First-principles data

CaRhZn in Imma, orthorhombic by GGA-PBEsol => density of states within about 0.2 eV of the Fermi level 0.499 states/eV per atom, shear modulus (Hill average) 38.58 GPa, Young's modulus (Hill average) 102.1 GPa, Drude plasma energy (mean over directions) 3.774 eV, resistivity times mean free path, ρλ (mean over directions) 16.30 10⁻¹⁶ Ω m², Poisson's ratio (Hill average) 0.323
BaPtNiAs₂ in I4̄m2, tetragonal by HSEsol+SOC => density of states within about 0.2 eV of the Fermi level 0.506 states/eV per atom
K₃ZnF₆ in P1̄, triclinic, -1.5% equibiaxial strain in (001) by HSE (remark: doubtful: a missing or small moment may come from starting with too little spin, or none) => density of states within about 0.2 eV of the Fermi level 0.546 states/eV per atom
Y₂Ir₃Ga in R3̄m, rhombohedral by HSE => density of states within about 0.2 eV of the Fermi level 0.393 states/eV per atom
W₂N in P6₃/mmc, hexagonal, -0.8% equibiaxial strain in (0001) by HSE => density of states within about 0.2 eV of the Fermi level 0.388 states/eV per atom, energy relative to the unstrained cell 3.917 meV/atom, mean in-plane stress, positive in tension -6.804 GPa
HfMo3C4 in Cmmm by HISS => density of states within about 0.2 eV of the Fermi level 0.384 states/eV per atom, shear modulus (Hill average) 224.3 GPa, Young's modulus (Hill average) 557.0 GPa, Poisson's ratio (Hill average) 0.241, longitudinal speed of sound in a polycrystal 8.036 km/s, transverse speed of sound in a polycrystal 4.692 km/s
VAu in P4/nmm, tetragonal, at a pressure of 4 GPa by r²SCAN => density of states within about 0.2 eV of the Fermi level 0.594 states/eV per atom, mean Fermi velocity 3.743 10⁵ m/s, spin polarisation near the Fermi level 26.14 %, largest spin moment on one atom 0.825 μB
HfNbC₂ in R3m, rhombohedral, lattice parameters set to TiNbC₂ values by TM => density of states within about 0.2 eV of the Fermi level 0.451 states/eV per atom, mean Fermi velocity 3.286 10⁵ m/s
Rh2Fe3 in I4/mmm by HSE => density of states within about 0.2 eV of the Fermi level 0.294 states/eV per atom, spin polarisation near the Fermi level -35.65 %, largest spin moment on one atom 3.696 μB
PdCuZn2 in P4/mmm by LDA => density of states within about 0.2 eV of the Fermi level 0.322 states/eV per atom, mean Fermi velocity 8.671 10⁵ m/s
NbWAl in I4mm, tetragonal by r²SCAN => density of states within about 0.2 eV of the Fermi level 0.412 states/eV per atom, mean Fermi velocity 4.197 10⁵ m/s, Drude plasma energy (mean over directions) 3.625 eV, Drude plasma energy (in the basal plane) 3.417 eV, Drude plasma energy (along c) 4.008 eV, resistivity times mean free path, ρλ (mean over directions) 19.09 10⁻¹⁶ Ω m²
FePt2In in P4/mmm by HISS (remark: not the ground state) => density of states within about 0.2 eV of the Fermi level 0.203 states/eV per atom, spin polarisation near the Fermi level 0.90 %, largest spin moment on one atom 3.566 μB
In2AlGaN3P in Cm by r²SCAN => density of states within about 0.2 eV of the Fermi level 0.078 states/eV per atom
V2MoSi2 in P4/mbm by rMS-RPBEl => density of states within about 0.2 eV of the Fermi level 0.757 states/eV per atom
MgTaNi₂ in Fm3̄m, cubic, lattice parameters set to MgTaRu₂ values by LDA => density of states within about 0.2 eV of the Fermi level 0.906 states/eV per atom, mean Fermi velocity 3.125 10⁵ m/s, largest spin moment on one atom 0.000 μB
VHfS₃Se in P3m1, trigonal by rVV10 => density of states within about 0.2 eV of the Fermi level 0.305 states/eV per atom, spin polarisation near the Fermi level 87.99 %, shear modulus (Hill average) 23.83 GPa, Young's modulus (Hill average) 59.60 GPa, elastic constant C11 121.4 GPa, elastic constant C12 35.08 GPa
Ba2MgAl7 in P-4m2, on the lattice of Ba2ZnAl7 by HSE03 (remark: doubtful) => density of states within about 0.2 eV of the Fermi level 0.239 states/eV per atom
NaBe4Sb3 in R-3m by r²SCAN => density of states within about 0.2 eV of the Fermi level 0.083 states/eV per atom
Al₄N₃P in P3m1, trigonal by HSEsol => density of states within about 0.2 eV of the Fermi level 0.019 states/eV per atom, shear modulus (Hill average) 87.15 GPa, Young's modulus (Hill average) 222.2 GPa, elastic constant C11 292.8 GPa, elastic constant C12 98.02 GPa, elastic constant C13 97.47 GPa
Rh in I4/mmm, tetragonal by HSE => density of states within about 0.2 eV of the Fermi level 0.729 states/eV per atom, mean Fermi velocity 10.31 10⁵ m/s
MgScZn₄ in Pmmm, orthorhombic by r²SCAN => density of states within about 0.2 eV of the Fermi level 0.376 states/eV per atom, shear modulus (Hill average) 46.61 GPa, Young's modulus (Hill average) 115.9 GPa, Poisson's ratio (Hill average) 0.243, longitudinal speed of sound in a polycrystal 5.022 km/s, transverse speed of sound in a polycrystal 2.925 km/s
beta-W by AM05 => density of states within about 0.2 eV of the Fermi level 0.300 states/eV per atom
HfGeS2 in R-3m, on the lattice of HfSnS2 by LDA => density of states within about 0.2 eV of the Fermi level 0.423 states/eV per atom, mean Fermi velocity 6.785 10⁵ m/s
Sc₃Ru₂Al in P4/mmm, tetragonal by optB88-vdW => density of states within about 0.2 eV of the Fermi level 0.521 states/eV per atom